First-principles data

## thermal ALD of Rh on Rh(211) from Rh(C2H4)2Cp, then H2, doses: 10 Pa for 2 s then 100 Pa for 10 s, with 5 s purges
a mean-field microkinetic model on rev-vdW-DF2 (worse than guessing on published processes) results
remark: this model missed its lab check; every site acts as a step edge in the model; the precursor already loosens a ligand as it lands; the model has no sink for the precursor's carbon, so any that stays limits growth; no growth of Rh; that may be false, as this functional puts deposition too far uphill
net GPC (Rh, 200 °C): 0.00 atoms/nm²